Calculated properties

TASK on r²SCAN+rVV10 geometries run on a shorted capacitor of wurtzite Al0.67Sc0.33N (0001) between Ti-ended TiN(111) electrodes, 8 cation planes thick, ordered alloy with zigzag chains of the rarer cation, rock-salt TiN strained to fit the film, abrupt single-domain model, with 1/3 N removed for each outermost cation at its top interface, polarized toward the top interface (remark: the same calculation in HSE06 missed its lab check; the electrode is strained by up to 5.6%) finished: Φ_n (P pointing away from the interface) = 0.85 eV, electron injection barrier at the electrode to which the polarization points = 0.87 eV, hole barrier height for polarization directed away from the interface = 3.08 eV, Schottky barrier for holes Φ_Bp (P toward the contact) = 3.06 eV
HSE06 band edges on the r²SCAN+rVV10 line-up run on wurtzite AlN(0001) capacitor with short-circuited Rh(111) electrodes, 8 cation planes thick, fcc Rh strained to fit the film, abrupt single-domain model (remark: this method missed its lab check) finished: Φ_n (P pointing away from the interface) = 3.49 eV, electron injection barrier at the electrode to which the polarization points = 3.41 eV, hole barrier height for polarization directed away from the interface = 2.18 eV, Schottky barrier for holes Φ_Bp (P toward the contact) = 2.26 eV
LDA on r²SCAN+rVV10 geometries run on zero-bias junction of FE Hf0.5Zr0.5O2(001) (Pca2_1) with Ti-terminated TiN(111) on both sides, 8 cation planes thick, ordered alloy, rock-salt TiN strained to fit the film, abrupt single-domain model, polarization counted from cubic fluorite, with 1/2 N added for each outermost cation at its top interface, polarized toward the top interface (remark: the same calculation in HSE06 missed its lab check; a band edge is near the Fermi level in r2SCAN+rVV10, so carriers may spill into the film) finished: Φ_n (P pointing away from the interface) = 0.66 eV, electron injection barrier at the electrode to which the polarization points = 0.28 eV, hole barrier height for polarization directed away from the interface = 3.30 eV, Schottky barrier for holes Φ_Bp (P toward the contact) = 3.68 eV
r²SCAN+rVV10 run on wurtzite AlN(0001) capacitor with short-circuited Nb(110) electrodes, 8 cation planes thick, bcc Nb strained to fit the film, abrupt single-domain model (remark: the same calculation in HSE06 missed its lab check) finished: Φ_n (P pointing away from the interface) = 2.18 eV, electron injection barrier at the electrode to which the polarization points = 2.74 eV, hole barrier height for polarization directed away from the interface = 2.76 eV, Schottky barrier for holes Φ_Bp (P toward the contact) = 2.20 eV
LDA on r²SCAN+rVV10 geometries run on polar Pca2_1 Hf0.5Zr0.5O2(001) slab between the (110) faces of two molybdenum electrodes shorted together, 8 cation planes thick, ordered alloy, bcc Mo strained to fit the film, abrupt single-domain model, polarization counted from cubic fluorite, with 1/2 O removed for each outermost cation at its top interface, polarized away from the top interface (remark: the same calculation in HSE06 missed its lab check) finished: Φ_n (P pointing away from the interface) = 1.20 eV, electron injection barrier at the electrode to which the polarization points = 1.15 eV, hole barrier height for polarization directed away from the interface = 2.80 eV, Schottky barrier for holes Φ_Bp (P toward the contact) = 2.84 eV
r²SCAN+rVV10 run on a shorted capacitor of polar (Pca21) HfO2 (111) between Rh(111) electrodes, 6 cation planes thick, fcc Rh strained to fit the film, abrupt single-domain model, polarization counted from cubic fluorite (remark: the same calculation in HSE06 missed its lab check) finished: Φ_n (P pointing away from the interface) = 2.34 eV, electron injection barrier at the electrode to which the polarization points = 2.44 eV, hole barrier height for polarization directed away from the interface = 2.60 eV, Schottky barrier for holes Φ_Bp (P toward the contact) = 2.50 eV
PBEsol on r²SCAN+rVV10 geometries run on polar Pca2_1 Hf0.5Zr0.5O2(111) slab between the (0001) faces of two ruthenium electrodes shorted together, 6 cation planes thick, ordered alloy, hcp Ru strained to fit the film, abrupt single-domain model, polarization counted from cubic fluorite, with 1/2 O removed and 1/2 F added for each outermost cation at its top interface, polarized away from the top interface (remark: the same calculation in HSE06 missed its lab check) finished: Φ_n (P pointing away from the interface) = 1.35 eV, electron injection barrier at the electrode to which the polarization points = 1.76 eV, hole barrier height for polarization directed away from the interface = 2.66 eV, Schottky barrier for holes Φ_Bp (P toward the contact) = 2.25 eV
PBEsol with a finer k-mesh on r²SCAN+rVV10 geometries run on (001)-oriented SrRuO3/P4mm-PbTiO3/SrRuO3 heterostructure with SrO-terminated electrodes under short-circuit boundary conditions, 25 cation planes thick, ending in TiO2, cubic perovskite SrRuO3 strained to fit the film, abrupt single-domain model (remark: the same calculation in HSE06 missed its lab check; sensitive to spin; carriers spilled into the film in r2SCAN+rVV10, so barriers and fields reflect a pinned band edge, not the interface) finished: Φ_n (P pointing away from the interface) = 1.37 eV, electron injection barrier at the electrode to which the polarization points = -0.22 eV, hole barrier height for polarization directed away from the interface = 0.25 eV, Schottky barrier for holes Φ_Bp (P toward the contact) = 1.83 eV
spin-polarized r²SCAN+rVV10 on geometries relaxed without spin run on Pd(001)/P4mm-BaTiO3(001)/Pd(001) junction in short circuit, 16 cation planes thick, ending in TiO2 below and BaO above, fcc Pd strained to fit the film, abrupt single-domain model, polarized toward the top interface (remark: the same calculation in HSE06 missed its lab check) finished: Φ_n (P pointing away from the interface) = 0.60 eV, electron injection barrier at the electrode to which the polarization points = 0.72 eV, hole barrier height for polarization directed away from the interface = 1.63 eV, Schottky barrier for holes Φ_Bp (P toward the contact) = 1.50 eV
LDA on r²SCAN+rVV10 geometries run on polar Pca2_1 Hf0.5Zr0.5O2(001) slab between the (110) faces of two tungsten electrodes shorted together, 8 cation planes thick, ordered alloy, bcc W strained to fit the film, abrupt single-domain model, polarization counted from cubic fluorite, with 1/2 F added for each outermost cation at its top interface, polarized toward the top interface (remark: the same calculation in HSE06 missed its lab check) finished: Φ_n (P pointing away from the interface) = 1.40 eV, electron injection barrier at the electrode to which the polarization points = 1.61 eV, hole barrier height for polarization directed away from the interface = 2.62 eV, Schottky barrier for holes Φ_Bp (P toward the contact) = 2.41 eV
LDA on r²SCAN+rVV10 geometries run on (0001)-oriented wurtzite-type GaN between B-terminated TiB2(0001) electrodes at zero bias, 8 cation planes thick, AlB2-type TiB2 strained to fit the film, abrupt single-domain model (remark: the same calculation in HSE06 missed its lab check; the electrode is strained by up to 5.2%; carriers spilled into the film in r2SCAN+rVV10, so barriers and fields reflect a pinned band edge, not the interface; in GaN, electron barriers came out too high and hole barriers too low) finished: Φ_n (P pointing away from the interface) = -0.16 eV, electron injection barrier at the electrode to which the polarization points = 1.16 eV, hole barrier height for polarization directed away from the interface = 2.09 eV, Schottky barrier for holes Φ_Bp (P toward the contact) = 0.77 eV
r²SCAN+rVV10 run on wurtzite Al0.67Sc0.33N(0001) capacitor with short-circuited Pt(111) electrodes, 8 cation planes thick, ordered alloy with zigzag chains of the rarer cation, fcc Pt strained to fit the film, abrupt single-domain model, with 1/3 N added for each outermost cation at its top interface, polarized toward the top interface (remark: the same calculation in HSE06 missed its lab check) finished: Φ_n (P pointing away from the interface) = 1.82 eV, electron injection barrier at the electrode to which the polarization points = 2.18 eV, hole barrier height for polarization directed away from the interface = 1.49 eV, Schottky barrier for holes Φ_Bp (P toward the contact) = 1.13 eV
HSE06 band edges on the r²SCAN+rVV10 line-up run on a shorted capacitor of wurtzite GaN (0001) between Ru(0001) electrodes, 8 cation planes thick, hcp Ru strained to fit the film, abrupt single-domain model (remark: this method missed its lab check; in GaN, electron barriers came out too high and hole barriers too low) finished: Φ_n (P pointing away from the interface) = 1.36 eV, electron injection barrier at the electrode to which the polarization points = 1.91 eV, hole barrier height for polarization directed away from the interface = 1.88 eV, Schottky barrier for holes Φ_Bp (P toward the contact) = 1.33 eV
TASK on r²SCAN+rVV10 geometries run on (001)-oriented SrRuO3/P4mm-BaTiO3/SrRuO3 heterostructure with RuO2-terminated electrodes under short-circuit boundary conditions, 17 cation planes thick, ending in BaO, cubic perovskite SrRuO3 strained to fit the film, abrupt single-domain model, with Ca in place of all the outermost cations at its top interface, polarized away from the top interface (remark: the same calculation in HSE06 missed its lab check; sensitive to spin; a band edge is near the Fermi level in r2SCAN+rVV10, so carriers may spill into the film) finished: Φ_n (P pointing away from the interface) = 1.30 eV, electron injection barrier at the electrode to which the polarization points = 0.42 eV, hole barrier height for polarization directed away from the interface = 1.30 eV, Schottky barrier for holes Φ_Bp (P toward the contact) = 2.18 eV
LDA on r²SCAN+rVV10 geometries run on wurtzite Al0.86Sc0.14N(0001) capacitor with short-circuited Mo(111) electrodes, 8 cation planes thick, ordered alloy with zigzag chains of the rarer cation, bcc Mo strained to fit the film, abrupt single-domain model (remark: the same calculation in HSE06 missed its lab check; the electrode is strained by up to 5.8%) finished: Φ_n (P pointing away from the interface) = 1.38 eV, electron injection barrier at the electrode to which the polarization points = 1.13 eV, hole barrier height for polarization directed away from the interface = 1.94 eV, Schottky barrier for holes Φ_Bp (P toward the contact) = 2.19 eV
PBEsol on r²SCAN+rVV10 geometries run on Pt(001)/P4mm-PbTiO3(001)/Pt(001) junction in short circuit, 17 cation planes thick, ending in PbO, fcc Pt strained to fit the film, abrupt single-domain model, with Ca in place of all the outermost cations at its top interface, polarized away from the top interface (remark: the same calculation in HSE06 missed its lab check) finished: Φ_n (P pointing away from the interface) = 1.26 eV, electron injection barrier at the electrode to which the polarization points = 0.83 eV, hole barrier height for polarization directed away from the interface = 0.40 eV, Schottky barrier for holes Φ_Bp (P toward the contact) = 0.84 eV